Relaxed structures from a DFT study of La on Hf's site next to Si on Hf's site in HfSiO4 (I41/amd)

They can include metastable forms and reference structures, such as a clean host or a free molecule. Learned potentials proposed many of the starting structures, and made any amorphous part.

A periodic cell (Hf28LaO120Si31, charge -2, net moment 1 μB), relaxed in DD-r2SCAN (26.9% exact exchange):
180
Lattice="9.8282 3.2761 8.9057 3.2761 -9.8282 -8.9057 -3.2761 9.8282 -8.9057" pbc="T T T"
O 0.017 1.334 -15.682
O 1.225 -3.308 -14.416
O 1.198 -0.058 -13.747
Si -0.004 3.273 -13.372
Hf 3.253 -0.007 -13.344
O 3.283 -2.076 -12.935
O 3.276 2.067 -12.94
O -0.015 2.045 -12.318
O -0.009 4.459 -12.272
Si 3.3 -3.277 -11.87
Si 3.269 3.275 -11.874
O 4.471 -0.021 -11.462
O -2.064 6.521 -11.473
O 2.059 0 -11.446
O 2.097 -3.256 -10.805
O 4.511 -3.242 -10.816
O 2.043 3.258 -10.826
O 4.44 3.278 -10.775
Si 3.291 -6.544 -10.377
Si 3.271 -0.004 -10.389
Hf -0.008 3.219 -10.404
Hf 6.521 3.289 -10.335
O 6.582 -1.18 -9.973
O -0.026 1.175 -9.983
O 6.499 1.205 -9.994
O 0.004 5.206 -9.925
O 3.269 -5.27 -9.389
O 3.351 -7.678 -9.276
O 3.279 -1.206 -9.319
O 3.269 1.204 -9.324
O 3.25 5.352 -9.333
Si -2.874 9.419 -8.967
Hf 3.297 -3.284 -8.893
Si 6.565 0.026 -8.908
Hf 3.245 3.279 -8.908
Si 0.004 6.432 -8.895
O 7.628 3.242 -8.563
O 1.221 -3.27 -8.474
O 5.36 -3.227 -8.482
O 1.188 3.216 -8.481
O 5.231 3.299 -8.413
O 1.199 -0.011 -7.858
O 5.358 0.006 -7.85
O 5.368 -6.46 -7.815
O 7.78 0.031 -7.845
O -1.196 6.492 -7.816
O 1.209 6.517 -7.825
Hf 3.281 -6.625 -7.465
Si 6.565 -3.247 -7.418
Hf 3.277 -0.002 -7.446
Si -0.014 3.242 -7.412
Si 6.523 3.279 -7.439
Hf 3.281 6.552 -7.421
O 3.287 -4.494 -7.04
O 3.285 -2.075 -6.994
O 9.866 2.039 -6.977
O 3.244 2.067 -6.994
O 3.228 4.497 -7.013
O 6.585 -4.459 -6.354
O -0.009 4.458 -6.354
O 6.554 -2.046 -6.349
O -0.007 2.046 -6.331
O 6.525 2.077 -6.346
O 6.564 4.483 -6.348
O -0.013 8.588 -6.304
Si 3.283 -3.31 -5.953
Hf 6.534 -6.54 -5.943
Hf 6.56 0.02 -5.943
Si 3.265 3.29 -5.947
Si 9.825 3.278 -5.947
Hf 0.013 6.526 -5.924
Hf 6.569 6.545 -5.942
O 2.068 -0.013 -5.602
O 4.502 0.004 -5.58
O 4.505 -6.488 -5.487
O 8.64 -0.02 -5.505
O 2.077 6.571 -5.516
O 4.492 6.551 -5.526
O 8.594 6.613 -5.493
O 2.065 -3.34 -4.895
O 4.497 -3.332 -4.889
O 8.62 -3.237 -4.877
O 8.616 3.21 -4.859
O 2.056 3.332 -4.884
O 4.485 3.332 -4.896
O 2.051 9.809 -4.892
Hf 6.561 -3.271 -4.457
Si 3.275 -0.002 -4.54
Hf 6.556 3.279 -4.47
Si 3.29 6.579 -4.457
Si 9.853 -0.02 -4.44
Hf 0.006 3.258 -4.432
O 6.572 -5.34 -4.032
O 6.587 -1.201 -4.047
O 0.086 1.189 -4.007
O 6.594 1.207 -4.045
O 0.009 5.342 -4.032
O 6.559 5.348 -4.032
O 6.522 7.771 -4.023
O 3.268 -1.283 -3.578
O 3.26 1.285 -3.585
O 9.675 -5.307 -3.432
O 9.879 -1.23 -3.385
O 9.868 1.187 -3.381
O 3.287 5.378 -3.388
O 3.296 7.793 -3.398
Hf 3.285 -3.314 -2.992
Hf 9.832 -3.296 -2.962
Si 6.676 0.001 -2.977
Hf 9.818 3.249 -2.988
Hf 3.268 3.32 -2.994
Si 6.55 6.556 -2.97
Hf 3.262 9.87 -2.969
O 5.348 -3.278 -2.565
O 11.906 -3.308 -2.554
O 7.755 -3.241 -2.551
O 1.206 3.32 -2.576
O 5.344 3.282 -2.564
O 7.755 3.268 -2.548
O 5.352 9.901 -2.515
O 5.548 0.002 -1.858
O 7.894 -0.007 -1.936
O 7.752 6.548 -1.898
O 5.35 6.568 -1.897
O 0.903 -0.149 -1.724
Si 6.548 -3.265 -1.486
La 3.287 0.015 -1.532
Hf 9.886 -0.012 -1.475
Si 6.544 3.275 -1.487
Hf 3.286 6.613 -1.492
Si 6.581 9.826 -1.484
O 9.784 -4.46 -1.08
O 3.263 -2.267 -1.111
O 9.85 -2.063 -1.056
O 9.822 2.05 -1.066
O 3.246 2.271 -1.115
O 3.295 4.624 -1.039
O 6.557 -2.069 -0.404
O 6.562 2.075 -0.407
O 6.541 4.487 -0.422
O 6.55 8.636 -0.41
O 6.691 11.026 -0.368
Si 9.829 -3.275 0.002
Hf 6.578 0.003 0.019
Si 9.813 3.254 -0.001
Si 3.275 3.404 0.001
Hf 6.552 6.551 0.002
O 8.634 -0.004 0.42
O 8.601 6.498 0.435
O 4.503 6.604 0.432
O 1.973 -0.172 0.538
O 4.526 0.002 0.578
O 8.616 -3.282 1.064
O 11.024 -3.263 1.076
O 4.49 3.305 1.055
O 8.614 3.269 1.08
Si 3.255 -0.04 1.541
Si 9.835 -0.006 1.488
Hf 6.544 3.276 1.496
Hf 6.567 9.824 1.532
O 6.597 -1.211 1.918
O 6.594 1.214 1.918
O 6.541 5.342 1.904
O 6.573 7.753 1.906
O 9.81 -1.208 2.556
O 3.196 1.2 2.562
O 9.828 1.202 2.552
Si 6.557 0.001 2.978
Hf 9.831 3.265 2.979
Si 6.556 6.547 2.975
O 5.333 3.27 3.341
O 7.752 3.289 3.43
O 7.765 6.524 4.038
O 7.757 0.019 4.059
Hf 9.835 0.001 4.446
Si 6.502 3.282 4.462
O 9.871 2.061 4.854
O 6.391 2.042 5.469
Si 9.687 3.25 5.946
O 8.319 3.257 6.683

A periodic cell (Hf28LaO120Si31, charge -3), relaxed in DD-r2SCAN (26.9% exact exchange):
180
Lattice="9.8282 3.2761 8.9057 3.2761 -9.8282 -8.9057 -3.2761 9.8282 -8.9057" pbc="T T T"
O 0.012 1.341 -15.637
O 1.24 -3.368 -14.398
O 1.204 -0.019 -13.719
Si -0.005 3.274 -13.367
Hf 3.258 -0.002 -13.347
O 3.283 -2.068 -12.937
O 3.283 2.072 -12.935
O -0.014 2.053 -12.307
O -0.01 4.461 -12.27
Si 3.302 -3.265 -11.87
Si 3.274 3.28 -11.872
O 4.479 -0.014 -11.46
O -2.059 6.5 -11.496
O 2.064 0.001 -11.437
O 2.096 -3.225 -10.812
O 4.515 -3.215 -10.82
O 2.041 3.264 -10.831
O 4.444 3.283 -10.773
Si 3.291 -6.493 -10.391
Si 3.279 0.005 -10.388
Hf -0.016 3.219 -10.406
Hf 6.533 3.293 -10.337
O 6.588 -1.177 -9.971
O -0.021 1.175 -9.981
O 6.504 1.209 -9.997
O 0 5.198 -9.918
O 3.263 -5.21 -9.428
O 3.368 -7.601 -9.275
O 3.288 -1.193 -9.314
O 3.267 1.211 -9.323
O 3.249 5.354 -9.333
Hf 3.297 -3.263 -8.893
Si 6.571 0.032 -8.908
Hf 3.221 3.282 -8.911
Si 0.01 6.429 -8.894
O 7.528 3.278 -8.562
O 1.225 -3.268 -8.477
O 5.357 -3.222 -8.48
O 1.175 3.217 -8.487
O 5.158 3.293 -8.373
O 1.202 -0.015 -7.861
O 5.359 0.014 -7.854
O 5.368 -6.458 -7.807
O 7.779 0.032 -7.841
O -1.175 6.473 -7.801
O 1.219 6.521 -7.827
Hf 3.283 -6.642 -7.455
Si 6.561 -3.249 -7.416
Hf 3.281 0.004 -7.439
Si -0.023 3.245 -7.415
Si 6.457 3.285 -7.421
Hf 3.281 6.552 -7.418
O 3.288 -4.497 -7.045
O 3.29 -2.072 -6.991
O 3.213 2.064 -6.986
O 3.199 4.502 -7.005
O 9.844 1.919 -6.756
O 6.587 -4.461 -6.354
O -0.001 4.456 -6.352
O 6.543 -2.048 -6.348
O -0.012 2.046 -6.346
O 6.513 2.08 -6.333
O 6.531 4.486 -6.331
O 0.008 8.594 -6.291
Si 3.286 -3.315 -5.958
Hf 6.536 -6.546 -5.94
Hf 6.571 0.018 -5.942
Si 3.252 3.29 -5.945
Si 9.824 3.267 -5.922
Hf 0.008 6.532 -5.922
Hf 6.567 6.543 -5.936
O 2.068 -0.02 -5.595
O 4.502 0.01 -5.582
O 4.509 -6.481 -5.475
O 8.621 -0.091 -5.481
O 4.49 6.546 -5.524
O 2.077 6.577 -5.513
O 8.589 6.621 -5.481
O 2.066 -3.339 -4.905
O 4.499 -3.343 -4.894
O 8.617 -3.227 -4.878
O 2.049 3.328 -4.88
O 4.476 3.332 -4.897
O 2.063 9.81 -4.888
O 8.609 3.254 -4.825
Hf 6.559 -3.27 -4.458
Si 3.279 -0.004 -4.535
Hf 6.556 3.278 -4.46
Si 3.289 6.577 -4.455
Si 9.852 -0.034 -4.446
Hf 0 3.261 -4.442
O 6.58 -5.338 -4.031
O 6.565 -1.206 -4.04
O 0.059 1.195 -4.049
O 6.6 1.205 -4.042
O 0.021 5.346 -4.023
O 6.554 5.345 -4.03
O 6.513 7.763 -4.024
O 3.29 -1.291 -3.583
O 3.266 1.284 -3.582
O 9.674 -5.301 -3.445
O 9.886 -1.229 -3.366
O 9.864 1.188 -3.398
O 3.281 5.376 -3.387
O 3.304 7.792 -3.397
Hf 3.285 -3.311 -2.995
Hf 9.831 -3.291 -2.966
Si 6.675 -0.002 -2.976
Hf 3.264 3.311 -2.995
Hf 9.821 3.252 -2.986
Si 6.544 6.551 -2.968
Hf 3.277 9.871 -2.969
O 5.353 -3.29 -2.568
O 11.904 -3.296 -2.562
O 7.757 -3.236 -2.55
O 1.204 3.331 -2.588
O 5.343 3.281 -2.562
O 7.754 3.266 -2.534
O 5.364 9.897 -2.521
O 0.973 -0.156 -1.855
O 5.553 0.009 -1.853
O 7.899 -0.011 -1.944
O 5.342 6.547 -1.901
O 7.751 6.532 -1.904
Si 6.549 -3.265 -1.487
La 3.284 0.003 -1.508
Hf 9.889 -0.014 -1.482
Si 6.54 3.272 -1.481
Hf 3.285 6.614 -1.49
Si 6.598 9.81 -1.481
O 9.775 -4.454 -1.09
O 3.29 -2.283 -1.121
O 9.824 2.048 -1.068
O 3.247 2.275 -1.117
O 9.859 -2.062 -1.048
O 3.282 4.626 -1.033
O 6.561 -2.069 -0.405
O 6.562 2.073 -0.403
O 6.534 4.482 -0.416
O 6.543 8.58 -0.449
O 6.754 10.964 -0.365
Si 0.303 -0.261 -0.124
Si 9.831 -3.279 0.004
Hf 6.583 0.003 0.019
Si 9.816 3.252 -0.004
Si 3.271 3.402 0.003
Hf 6.546 6.551 0.005
O 8.641 -0.01 0.413
O 8.594 6.494 0.433
O 4.495 6.599 0.431
O 2.038 -0.175 0.529
O 4.579 0.007 0.604
O 8.616 -3.288 1.064
O 11.025 -3.272 1.079
O 4.488 3.304 1.055
O 8.615 3.268 1.072
Si 3.275 -0.04 1.536
Si 9.839 -0.011 1.483
Hf 6.542 3.276 1.497
Hf 6.582 9.853 1.514
O 6.617 -1.215 1.924
O 6.616 1.217 1.925
O 6.533 5.341 1.911
O 6.569 7.752 1.89
O 9.83 1.198 2.539
O 9.812 -1.213 2.551
O 3.223 1.201 2.573
Si 6.566 0 2.979
Hf 9.827 3.264 2.967
Si 6.551 6.558 2.968
O 5.331 3.266 3.341
O 7.746 3.296 3.415
O 7.76 6.535 4.031
O 7.765 0.012 4.06
Hf 9.838 -0.001 4.447
Si 6.505 3.285 4.456
O 9.834 2.06 4.813
O 6.404 2.043 5.462
Si 9.693 3.252 5.909
O 8.33 3.277 6.669

A periodic cell (Hf28LaO120Si31, charge -1), relaxed in r2SCAN:
180
Lattice="9.8719 3.2906 8.956 3.2906 -9.8719 -8.956 -3.2906 9.8719 -8.956" pbc="T T T"
O -0.005 1.332 -15.808
Si 0.015 0.041 -14.901
O 1.221 -3.292 -14.502
O 1.22 -0.07 -13.821
Hf 3.281 -0.007 -13.419
Si -0.002 3.297 -13.44
O 3.298 -2.085 -13.01
O 3.283 2.074 -13.007
O -0.004 2.054 -12.385
O -0.006 4.486 -12.332
Si 3.298 -3.292 -11.93
Si 3.254 3.293 -11.943
O 2.075 0.002 -11.506
O 4.504 -0.018 -11.52
O -2.073 6.585 -11.498
O 2.083 -3.273 -10.858
O 4.521 -3.256 -10.872
O 2.052 3.275 -10.858
O 4.437 3.297 -10.823
Hf -0.004 3.238 -10.453
Hf 6.483 3.303 -10.516
Si 3.306 -6.581 -10.424
Si 3.295 0.001 -10.442
O 6.598 -1.178 -10.045
O -0.017 1.185 -10.029
O 6.604 1.237 -10.044
O 0.003 5.232 -9.977
O 3.297 -5.296 -9.427
O 3.293 -1.205 -9.362
O 3.314 1.223 -9.374
O 3.296 5.363 -9.384
O 3.321 -7.716 -9.297
Si 6.604 0.027 -8.964
Hf 3.295 -3.292 -8.943
Hf 3.314 3.293 -8.934
Si 0.006 6.465 -8.939
O 8.203 3.221 -8.62
O 1.197 -3.283 -8.524
O 5.378 -3.233 -8.534
O 1.248 3.237 -8.508
O 5.613 3.302 -8.549
O 5.388 -6.493 -7.866
O 1.214 -0.001 -7.89
O 5.391 0.025 -7.895
O 7.823 -0.015 -7.888
O -1.212 6.534 -7.861
O 1.218 6.53 -7.86
Hf 3.299 -6.61 -7.5
Si 6.594 -3.259 -7.464
Hf 3.3 -0.005 -7.485
Si 6.893 3.281 -7.536
Hf 3.303 6.588 -7.47
Si 0.017 3.254 -7.446
O 3.296 -4.498 -7.077
O 3.352 2.09 -7.063
O 9.854 2.125 -7.086
O 3.341 4.506 -7.082
O 3.289 -2.072 -7.029
O 6.799 4.499 -6.451
O 6.607 -4.477 -6.388
O 6.587 -2.051 -6.382
O 6.761 2.078 -6.442
O -0.005 4.481 -6.381
O -0.07 8.627 -6.35
O 0.015 2.054 -6.348
Hf 6.562 -6.567 -5.984
Si 3.289 -3.311 -5.976
Hf 6.594 0.014 -5.981
Si 3.336 3.307 -5.986
Hf 0.017 6.561 -5.954
Hf 6.613 6.58 -5.993
Hf 0.016 -0.01 -5.936
O 2.091 0.013 -5.635
O 4.532 0.014 -5.609
O 2.093 6.585 -5.557
O 4.524 6.578 -5.569
O 4.521 -6.52 -5.527
O 8.682 -0.013 -5.546
O 8.641 6.655 -5.531
O 2.066 -3.353 -4.905
O 4.512 -3.331 -4.908
O 8.659 -3.24 -4.91
O 8.687 3.222 -4.857
O 4.571 3.342 -4.947
O 2.106 3.353 -4.929
O 2.047 9.831 -4.92
Si 3.3 0.008 -4.555
Hf 6.588 -3.28 -4.483
Si 9.889 -0.012 -4.456
Hf 6.623 3.293 -4.507
Si 3.314 6.601 -4.49
Hf 0.029 3.273 -4.449
O 6.587 -5.362 -4.056
O 6.587 -1.202 -4.067
O 6.592 1.22 -4.08
O 0.002 5.362 -4.053
O 6.593 5.37 -4.086
O 0.138 1.196 -3.985
O 6.563 7.81 -4.044
O 3.255 -1.278 -3.581
O 3.276 1.299 -3.589
O 9.61 -5.327 -3.47
O 9.908 -1.234 -3.402
O 9.891 1.197 -3.383
O 3.311 5.396 -3.412
O 3.315 7.825 -3.424
Hf 3.302 -3.319 -2.995
Hf 9.88 -3.305 -2.986
Si 6.623 0.01 -2.982
Hf 3.305 3.332 -3.005
Hf 9.873 3.266 -2.974
Si 6.582 6.577 -2.995
Hf 3.277 9.902 -2.994
O 5.37 -3.305 -2.578
O 7.796 -3.258 -2.567
O 11.965 -3.322 -2.569
O 1.225 3.323 -2.578
O 5.377 3.313 -2.592
O 7.796 3.282 -2.567
O 5.37 9.937 -2.537
O 5.459 0.01 -1.874
O 7.856 0.001 -1.932
O 5.376 6.587 -1.911
O 7.792 6.556 -1.912
Si 6.58 -3.285 -1.497
O 0.604 -0.104 -1.502
La 3.093 0.018 -1.52
Hf 9.882 -0.011 -1.475
Si 6.574 3.285 -1.5
Hf 3.296 6.64 -1.504
Si 6.588 9.87 -1.473
O 9.896 -4.507 -1.089
O 3.294 -2.261 -1.105
O 9.872 -2.081 -1.079
O 9.858 2.061 -1.062
O 3.288 2.276 -1.126
O 3.306 4.646 -1.052
O 6.567 -2.082 -0.405
O 6.575 2.079 -0.413
O 6.58 4.5 -0.422
O 6.592 8.656 -0.405
O 6.591 11.05 -0.3
Si 9.882 -3.295 -0.009
Hf 6.521 0.002 0.002
Si 9.858 3.272 0.015
Si 3.294 3.419 -0.004
Hf 6.592 6.558 -0.004
Si 6.673 12.7 0.177
O 8.627 0 0.423
O 8.669 6.518 0.436
O 4.53 6.635 0.43
O 4.407 -0.002 0.544
O 1.775 -0.095 0.601
O 8.663 -3.316 1.062
O 11.083 -3.241 1.074
O 4.511 3.329 1.06
O 8.655 3.283 1.106
Si 3.142 -0.027 1.545
Si 9.843 0.001 1.496
Hf 6.571 3.28 1.497
Hf 6.594 9.8 1.55
O 6.59 -1.219 1.915
O 6.57 1.213 1.912
O 6.581 5.352 1.912
O 6.628 7.768 1.917
O 9.835 -1.211 2.576
O 3.174 1.213 2.59
O 9.861 1.213 2.585
Si 6.568 -0.002 2.986
Si 6.596 6.554 2.998
O 5.35 3.279 3.333
O 7.792 3.293 3.474
O 7.78 0.038 4.076
O 7.809 6.529 4.075
Hf 9.877 0.004 4.483
Si 6.508 3.292 4.475
O 9.969 2.075 4.933
O 6.319 2.043 5.489
Si 9.684 3.273 6.016
O 8.221 3.292 6.542

A periodic cell (Hf28LaO120Si31, charge -2, net moment 1 μB), relaxed in r2SCAN:
180
Lattice="9.8719 3.2906 8.956 3.2906 -9.8719 -8.956 -3.2906 9.8719 -8.956" pbc="T T T"
O 0.014 1.34 -15.776
O 1.233 -3.323 -14.5
O 1.205 -0.054 -13.822
Hf 3.268 -0.007 -13.42
Si -0.005 3.289 -13.447
O 3.298 -2.084 -13.01
O 3.292 2.074 -13.015
O -0.015 2.053 -12.386
O -0.008 4.482 -12.34
Si 3.314 -3.292 -11.937
Si 3.284 3.29 -11.941
O 2.067 0 -11.513
O 4.493 -0.022 -11.529
O -2.071 6.551 -11.541
O 2.104 -3.271 -10.865
O 4.533 -3.257 -10.875
O 2.051 3.273 -10.885
O 4.463 3.293 -10.834
Hf -0.008 3.233 -10.462
Si 3.305 -6.577 -10.434
Si 3.286 -0.004 -10.447
Hf 6.551 3.304 -10.394
O 6.529 1.213 -10.051
O 6.611 -1.188 -10.031
O -0.025 1.183 -10.04
O 0.004 5.226 -9.982
O 3.284 -5.294 -9.44
O 3.294 -1.214 -9.37
O 3.284 1.211 -9.375
O 3.265 5.373 -9.383
O 3.362 -7.72 -9.324
Si 6.594 0.026 -8.958
Hf 3.262 3.293 -8.958
Si -2.895 9.475 -9.02
Hf 3.311 -3.3 -8.943
Si 0.004 6.46 -8.945
O 7.672 3.258 -8.615
O 1.228 -3.285 -8.524
O 5.381 -3.241 -8.531
O 1.197 3.23 -8.53
O 5.256 3.313 -8.462
O 5.389 -6.491 -7.857
O 1.206 -0.012 -7.9
O 5.38 0.006 -7.892
O 7.816 0.031 -7.887
O -1.203 6.522 -7.858
O 1.217 6.548 -7.868
Hf 3.295 -6.656 -7.506
Si 6.594 -3.262 -7.46
Hf 3.291 -0.003 -7.487
Si -0.013 3.257 -7.454
Si 6.557 3.294 -7.483
Hf 3.296 6.581 -7.463
O 3.302 -4.517 -7.082
O 3.243 4.518 -7.055
O 3.299 -2.082 -7.036
O 9.903 2.044 -7.011
O 3.259 2.073 -7.036
O 6.614 -4.481 -6.388
O 6.583 -2.053 -6.383
O -0.006 2.054 -6.366
O 6.56 2.085 -6.381
O -0.008 4.481 -6.388
O 6.597 4.505 -6.383
O -0.015 8.626 -6.339
Hf 6.563 -6.569 -5.976
Si 3.298 -3.325 -5.988
Hf 6.589 0.021 -5.977
Si 3.28 3.304 -5.981
Si 9.868 3.293 -5.978
Hf 0.012 6.555 -5.958
Hf 6.598 6.574 -5.975
O 2.075 -0.013 -5.634
O 4.524 0.005 -5.612
O 4.514 6.579 -5.559
O 4.527 -6.517 -5.519
O 8.676 -0.022 -5.537
O 2.084 6.599 -5.549
O 8.63 6.644 -5.525
O 2.072 -3.355 -4.922
O 4.519 -3.347 -4.916
O 8.656 -3.251 -4.903
O 8.652 3.228 -4.881
O 2.064 3.347 -4.91
O 4.508 3.346 -4.923
O 2.057 9.852 -4.918
Si 3.29 -0.002 -4.565
Hf 6.589 -3.286 -4.482
Si 9.897 -0.02 -4.465
Hf 0.005 3.272 -4.458
Hf 6.585 3.294 -4.494
Si 3.304 6.607 -4.482
O 6.602 -5.362 -4.056
O 6.613 -1.208 -4.071
O 6.622 1.214 -4.07
O 0.009 5.363 -4.056
O 6.588 5.37 -4.057
O 0.085 1.197 -4.035
O 6.55 7.807 -4.048
O 3.283 -1.292 -3.597
O 3.275 1.293 -3.603
O 9.717 -5.329 -3.451
O 9.925 -1.238 -3.402
O 9.913 1.196 -3.4
O 3.301 5.398 -3.406
O 3.311 7.828 -3.416
Hf 3.3 -3.328 -3.009
Hf 9.875 -3.311 -2.98
Si 6.707 0.001 -2.995
Hf 3.282 3.332 -3.01
Hf 9.862 3.265 -3.003
Si 6.579 6.585 -2.986
Hf 3.277 9.913 -2.985
O 5.37 -3.294 -2.581
O 7.791 -3.255 -2.567
O 11.956 -3.327 -2.569
O 1.213 3.331 -2.591
O 5.365 3.296 -2.58
O 7.791 3.282 -2.564
O 5.373 9.946 -2.532
O 5.571 0.003 -1.866
O 7.932 -0.007 -1.947
O 5.372 6.597 -1.906
O 7.789 6.576 -1.908
O 0.911 -0.143 -1.739
Si 6.577 -3.28 -1.495
La 3.304 0.014 -1.54
Hf 9.93 -0.013 -1.483
Si 6.572 3.289 -1.495
Hf 3.3 6.641 -1.501
Si 6.61 9.871 -1.493
O 9.828 -4.483 -1.088
O 3.279 -2.276 -1.12
O 9.895 -2.071 -1.064
O 9.866 2.057 -1.073
O 3.259 2.278 -1.122
O 3.309 4.646 -1.045
O 6.586 -2.076 -0.404
O 6.591 2.082 -0.407
O 6.569 4.509 -0.422
O 6.58 8.672 -0.412
O 6.716 11.078 -0.368
Si 9.872 -3.29 0.002
Hf 6.607 0.003 0.019
Si 9.856 3.269 -0.001
Si 3.29 3.418 0.001
Hf 6.582 6.581 0.002
O 8.67 -0.004 0.42
O 8.638 6.527 0.436
O 4.525 6.634 0.432
O 1.98 -0.165 0.539
O 4.549 0.003 0.58
O 8.652 -3.298 1.072
O 11.075 -3.278 1.083
O 4.512 3.318 1.063
O 8.65 3.284 1.088
Si 3.269 -0.039 1.55
Si 9.878 -0.007 1.496
Hf 6.572 3.29 1.504
Hf 6.596 9.87 1.541
O 6.627 -1.219 1.927
O 6.624 1.221 1.927
O 6.57 5.364 1.914
O 6.602 7.79 1.914
O 9.852 -1.216 2.572
O 3.211 1.209 2.579
O 9.872 1.209 2.568
Si 6.586 0.001 2.995
Hf 9.874 3.28 2.995
Si 6.586 6.577 2.991
O 5.355 3.283 3.359
O 7.789 3.304 3.447
O 7.794 0.019 4.084
O 7.802 6.554 4.063
Hf 9.878 0 4.471
Si 6.531 3.297 4.486
O 9.914 2.068 4.879
O 6.421 2.048 5.502
Si 9.729 3.266 5.976
O 8.356 3.275 6.727

A periodic cell (Hf28LaO120Si31, charge -3), relaxed in r2SCAN:
180
Lattice="9.8719 3.2906 8.956 3.2906 -9.8719 -8.956 -3.2906 9.8719 -8.956" pbc="T T T"
O 0.008 1.346 -15.736
O 1.247 -3.38 -14.482
O 1.211 -0.017 -13.798
Hf 3.273 -0.002 -13.422
Si -0.005 3.29 -13.442
O 3.297 -2.076 -13.012
O 3.298 2.079 -13.009
O -0.013 2.06 -12.375
O -0.01 4.484 -12.337
Si 3.316 -3.28 -11.938
Si 3.289 3.295 -11.938
O -2.068 6.531 -11.562
O 2.072 0.001 -11.505
O 4.501 -0.015 -11.526
O 2.103 -3.24 -10.872
O 4.537 -3.229 -10.88
O 2.049 3.279 -10.89
O 4.467 3.298 -10.832
Hf -0.016 3.234 -10.464
Si 3.305 -6.525 -10.448
Si 3.293 0.004 -10.447
Hf 6.564 3.307 -10.395
O 6.533 1.215 -10.055
O 6.617 -1.186 -10.029
O -0.02 1.182 -10.039
O -0.002 5.218 -9.974
O 3.279 -5.233 -9.479
O 3.302 -1.201 -9.365
O 3.281 1.218 -9.374
O 3.262 5.375 -9.383
O 3.379 -7.643 -9.323
Si 6.599 0.031 -8.958
Hf 3.237 3.297 -8.961
Hf 3.312 -3.279 -8.944
Si 0.009 6.458 -8.944
O 7.573 3.291 -8.614
O 1.233 -3.283 -8.527
O 5.378 -3.236 -8.53
O 1.184 3.232 -8.536
O 5.183 3.307 -8.423
O 1.209 -0.016 -7.903
O 5.379 0.015 -7.896
O 7.814 0.029 -7.882
O 1.226 6.552 -7.87
O 5.39 -6.49 -7.849
O -1.184 6.504 -7.844
Hf 3.298 -6.67 -7.496
Si 6.59 -3.264 -7.459
Hf 3.295 0.003 -7.481
Si -0.022 3.26 -7.457
Si 6.491 3.298 -7.465
Hf 3.295 6.581 -7.46
O 3.302 -4.519 -7.087
O 3.304 -2.079 -7.032
O 3.228 2.07 -7.028
O 3.214 4.523 -7.046
O 9.882 1.931 -6.804
O 6.616 -4.483 -6.389
O 6.571 -2.056 -6.382
O -0.011 2.054 -6.38
O 6.547 2.087 -6.369
O 0 4.478 -6.386
O 6.566 4.507 -6.368
O 0.006 8.632 -6.327
Hf 6.565 -6.575 -5.972
Si 3.3 -3.329 -5.992
Hf 6.6 0.018 -5.975
Si 3.267 3.304 -5.979
Si 9.866 3.283 -5.956
Hf 0.007 6.562 -5.956
Hf 6.597 6.572 -5.969
O 2.074 -0.02 -5.626
O 4.523 0.01 -5.614
O 4.512 6.573 -5.557
O 4.531 -6.511 -5.508
O 8.656 -0.09 -5.513
O 2.084 6.605 -5.546
O 8.625 6.65 -5.513
O 2.073 -3.354 -4.931
O 4.52 -3.358 -4.92
O 8.653 -3.24 -4.904
O 2.057 3.342 -4.905
O 4.499 3.346 -4.924
O 8.646 3.27 -4.852
O 2.07 9.853 -4.914
Si 3.293 -0.004 -4.559
Hf 6.587 -3.285 -4.483
Si 9.895 -0.033 -4.471
Hf 0 3.276 -4.468
Hf 6.585 3.293 -4.485
Si 3.303 6.604 -4.48
O 6.61 -5.359 -4.055
O 6.592 -1.214 -4.065
O 0.055 1.203 -4.075
O 6.626 1.212 -4.067
O 6.583 5.366 -4.056
O 0.02 5.368 -4.048
O 6.541 7.799 -4.048
O 3.305 -1.3 -3.601
O 3.283 1.292 -3.6
O 9.718 -5.322 -3.463
O 9.932 -1.236 -3.384
O 9.909 1.197 -3.417
O 3.294 5.395 -3.405
O 3.318 7.827 -3.414
Hf 3.298 -3.324 -3.012
Hf 9.874 -3.306 -2.983
Si 6.705 -0.002 -2.993
Hf 3.278 3.323 -3.011
Hf 9.865 3.267 -3.002
Si 6.574 6.579 -2.985
Hf 3.292 9.914 -2.986
O 5.374 -3.305 -2.584
O 11.954 -3.314 -2.577
O 7.793 -3.25 -2.567
O 1.211 3.341 -2.603
O 5.365 3.295 -2.579
O 7.791 3.279 -2.551
O 5.383 9.94 -2.539
O 7.939 -0.012 -1.956
O 0.983 -0.146 -1.867
O 5.577 0.009 -1.861
O 5.363 6.574 -1.911
O 7.788 6.558 -1.914
Si 6.578 -3.28 -1.495
La 3.299 0.003 -1.515
Hf 9.933 -0.014 -1.49
Si 6.57 3.286 -1.49
Hf 3.3 6.642 -1.499
Si 6.624 9.853 -1.489
O 9.819 -4.477 -1.097
O 3.304 -2.292 -1.129
O 9.903 -2.069 -1.056
O 9.868 2.055 -1.076
O 3.262 2.283 -1.125
O 3.295 4.649 -1.039
O 6.572 8.612 -0.453
O 6.591 -2.076 -0.406
O 6.592 2.079 -0.403
O 6.563 4.503 -0.417
O 6.771 11.013 -0.363
Si 0.298 -0.245 -0.12
Si 9.875 -3.293 0.004
Hf 6.612 0.002 0.019
Si 9.86 3.266 -0.004
Si 3.285 3.417 0.003
Hf 6.575 6.58 0.005
O 8.677 -0.01 0.413
O 8.631 6.522 0.434
O 4.517 6.628 0.432
O 2.045 -0.161 0.532
O 4.604 0.007 0.607
O 8.653 -3.304 1.072
O 11.076 -3.286 1.087
O 4.51 3.317 1.063
O 8.651 3.284 1.08
Si 3.292 -0.036 1.546
Si 9.882 -0.011 1.491
Hf 6.571 3.29 1.505
Hf 6.61 9.9 1.521
O 6.647 -1.224 1.933
O 6.646 1.224 1.935
O 6.562 5.362 1.921
O 6.598 7.789 1.899
O 9.854 -1.221 2.568
O 3.24 1.21 2.591
O 9.873 1.206 2.555
Si 6.595 0 2.996
Hf 9.87 3.278 2.983
Si 6.58 6.588 2.984
O 5.353 3.28 3.359
O 7.782 3.31 3.432
O 7.802 0.011 4.085
O 7.797 6.565 4.056
Hf 9.881 -0.001 4.472
Si 6.534 3.299 4.481
O 9.876 2.067 4.84
O 6.435 2.049 5.495
Si 9.737 3.268 5.942
O 8.369 3.294 6.717
